Computed values

DFT-r2SCAN run on LiAl(CN₂)₂ (Pbcn) finished: formation energy = -0.65 eV per atom
DFT-r2SCAN run on ScZrGe₄ (Pmmn) finished: formation energy = -0.61 eV per atom
r2SCAN+rVV10 run on LiCd₂InTe₄ (I4̄2m) finished: formation energy = -0.63 eV per atom
DFT-r2SCAN run on NaCa₂OsO₆ (P2₁) finished: formation energy = -2.17 eV per atom
DFT-r2SCAN run on thortveitite-type Cd2As2O7 (C2/m) finished: formation energy = -1.42 eV per atom
DFT-r2SCAN run on Gd₂Cu₂As₃O (P4/nmm) finished: formation energy = -1.39 eV per atom
r2SCAN+rVV10 run on α-PbO finished: formation energy = -1.27 eV per atom [measured: formation enthalpy -219 kJ/mol, or -1.13 eV/atom (litharge, 298 K)]
DFT-r2SCAN run on VO2(B) (C2/m) finished: formation energy = -2.65 eV per atom [measured: VO2 (monoclinic distorted rutile, P21/c): formation enthalpy -2.466 eV/atom (298.15 K)]
r2SCAN+U run on Sr₂TaVO₆ (I4/m) finished: formation energy = -3.25 eV per atom
r2SCAN+rVV10 run on Cd₂SiS₄ (I4̄2m) finished: formation energy = -0.79 eV per atom
r2SCAN+U run on MnO2 (Fd-3m) finished: formation energy = -1.77 eV per atom [measured: MnO2 (phase not stated): formation enthalpy -519.7 kJ/mol (298 K)]
DFT-r2SCAN run on Ti5Si3 (P63/mcm) finished: formation energy = -0.80 eV per atom [measured: formation enthalpy -579.8 kJ/mol (298 K)]
DFT-r2SCAN run on Ca₃RhC₄ (Immm) finished: formation energy = -0.15 eV per atom
HSE06+D3 run on AuAsS (P21), no spin finished: formation energy = 0.03 eV per atom
r2SCAN0 run on Ba2ErSbO6 (Fm-3m) finished: formation energy = -3.01 eV per atom
r2SCAN+U run on Li₃FeV₄O₁₂ (P1) finished: formation energy = -2.32 eV per atom
DFT-r2SCAN run on Tb₅Tl₃ (I4/mcm) finished: formation energy = -0.46 eV per atom
DFT-r2SCAN run on Zr₃Tc₂Zn (P4/mmm) finished: formation energy = -0.42 eV per atom
r2SCAN+rVV10 run on BaLaO (P4/nmm) finished: formation energy = -2.05 eV per atom
r2SCAN+rVV10 run on Ra2Mn2Bi2O (P63/mmc) finished: formation energy = -1.18 eV per atom
r2SCAN+rVV10 run on Ca₂Pt₂Zn (Immm) finished: formation energy = -0.92 eV per atom
r2SCAN+rVV10 run on Nd₄GaTe₃ (P2/c) finished: formation energy = -1.50 eV per atom
DFT-r2SCAN run on Cu₂SiTe₂S (Cmc2₁) finished: formation energy = -0.19 eV per atom
DFT-r2SCAN run on Ca₄Al₂Si₂O₁₁ (R3̄c) finished: formation energy = -3.29 eV per atom